Simulation summary

slab model of the orthorhombic Pca21 HfO2 (001) surface (free-standing, 6 cation layers), polar direction c, O → 2 F exchanges at a density of 2 per 26 Å² per surface, face signs follow the as-cut polarization; r²SCAN+rVV10 (remark: not checked against measurements; the film left that phase as it relaxed, and what it became depends on the search); separation of cation layers 1 and 2 (layer 1 at the face with positive polarization charge): 2.811 Å; separation of cation layers 2 and 3 (layer 1 at the face with positive polarization charge): 2.307 Å; separation of cation layers 3 and 4 (layer 1 at the face with positive polarization charge): 2.821 Å; separation of cation layers 4 and 5 (layer 1 at the face with positive polarization charge): 2.307 Å; separation of cation layers 5 and 6 (layer 1 at the face with positive polarization charge): 2.811 Å
slab model of the orthorhombic Pca21 ZrO2 (111) surface (free-standing, 4 cation layers), uncapped clean surfaces, c-axis polar; r²SCAN+rVV10 (remark: not checked against measurements); separation of cation layers 1 and 2 (layer 1 at the face with positive polarization charge): 2.950 Å; separation of cation layers 2 and 3 (layer 1 at the face with positive polarization charge): 2.987 Å; separation of cation layers 3 and 4 (layer 1 at the face with positive polarization charge): 2.968 Å
slab model of the orthorhombic Pca21 Hf0.5Zr0.5O2 (011) surface (free-standing, 8 cation layers), polar axis [001], Hf planes alternating with Zr planes, O → 2 F substitution at a coverage of 2 per 37 Å² on each surface; r²SCAN+rVV10 (remark: not checked against measurements); separation of cation layers 1 and 2 (layer 1 at the face with positive polarization charge): 1.667 Å; separation of cation layers 2 and 3 (layer 1 at the face with positive polarization charge): 1.845 Å; separation of cation layers 3 and 4 (layer 1 at the face with positive polarization charge): 1.778 Å; separation of cation layers 4 and 5 (layer 1 at the face with positive polarization charge): 1.821 Å; separation of cation layers 5 and 6 (layer 1 at the face with positive polarization charge): 1.776 Å; separation of cation layers 6 and 7 (layer 1 at the face with positive polarization charge): 1.801 Å